Co2MoTi3Si3 (space group Amm2), +1% isotropic strain within the (001) plane by r2SCAN+rVV10 -> theoretical band gap 0.00 eV